Simulation summary

InGa₃Al₂Sb₆ in C222
functional: PET-OMAD-S+D3(BJ) (machine-learned potential)
θ_D^el: 238.3 K

K₅LiO₂Po in P4/mmm
functional: GGA-PBEsol
softest optical mode frequency at q = 0 (negative if unstable): 67.82 1/cm

hafnium oxide in P-3m1
functional: HSE06+D3(BJ)
calculated direct band gap: 6.596 eV
experiment: HfO2 (phase not stated): smallest direct gap 5.9 eV

CuGa₃As₂Se₂ in P-4m2
functional: OFR2
volume: 21.9 Å^3/atom

SrCa₂SSe₂ in Immm
functional: PET-OMat-S (machine-learned potential)
volume: 27.0 Å^3/atom

FeAsTe in P21/c, -2% uniaxial strain along [010]
functional: GLLB-SC
calculated E_gap: 1.35 eV

Co4Ni4AsP3 in I4mm
functional: WC
remark: doubtful: it includes the strain energy of another functional's geometry
formation energy from the elements: -0.51 eV per atom

MgScGa2 in P4/mmm
functional: AM05
volume: 17.8 Å^3/atom

KRbMg3GeP4 in P2
functional: r²SCAN
average bond length from Rb to its 20 closest atoms: 3.964 Å
average bond length from K to its 20 closest atoms: 3.965 Å

ordered Ba₀.₅Sr₀.₅AgSb in P-3m1
functional: HISS
calculated E_gap: 0.65 eV

Zr₃AlCN in P-3m1
functional: r2SCAN+SOC
volume: 15.5 Å^3/atom

Ti3Mo2Co in P4/mmm
functional: GGA-PBEsol
remark: without LO-TO splitting
highest optical phonon frequency at Γ: 296 1/cm

Hg₂Zn₄S₅Se in R3m, +2% biaxial strain in the (0001) plane
functional: r²SCAN
softest optical mode frequency at q = 0 (negative if unstable): 20.97 1/cm

ordered Mg₀.₂Cd₀.₈Se in R3m
functional: mTASK
direction-averaged hole mass m_h (harmonic mean): 0.440 m0

TlSiTe3 in P-31m
functional: HSE
calculated E_gap: 0.00 eV

MoIr in P4/mmm
functional: r2SCAN-L
density of states within about 0.2 eV of the Fermi energy: 0.520 states/eV per atom
mean Fermi velocity ⟨v_F⟩: 7.270 10⁵ m/s

SrAg₂Te₂ in P-3m1
functional: r²SCAN
ρ: 6.294 g/cm^3
average nearest-neighbor distance: 2.973 Å
cell length a: 4.697 Å
cell parameter along the c axis: 7.715 Å
Te-site bond length averaged over the 7 nearest neighbours: 3.073 Å

Ba₃HfZrSnO₉ in P3m1
functional: GGA-PBEsol
ε_s: 33.6

CaVO₂H in P4/mmm
functional: r²SCAN
remark: not the ground state; doubtful; without LO-TO splitting
highest optical phonon frequency at Γ: 1729 1/cm

ordered Mg₀.₇₅Hg₀.₂₅S in Cmmm, +1.8% shear strain between [100] and [010]
functional: r²SCAN
remark: without LO-TO splitting
highest optical phonon frequency at Γ: 320 1/cm

Ag₃CuAl₄ in P4/mmm
functional: MACE-MPA-0 (machine-learned potential)
second-order elastic constant C44: 12.25 GPa
Poisson's ratio ν_H in the Hill approximation: 0.402
longitudinal sound velocity v_l (polycrystalline): 4.150 km/s
v_t (polycrystal): 1.677 km/s
θ_D^el: 224.9 K

Zn₂CuAl₃ in P-3m1
functional: DFT-LDA
formation energy from the elements: 0.07 eV per atom

potassium peroxide in P6₃/mmc
functional: r²SCAN
calculated direct band gap: 2.845 eV

Al₂SnSe in I-42d
functional: r2SCAN+D3(BJ)
remark: without LO-TO splitting
highest optical phonon frequency at Γ: 352 1/cm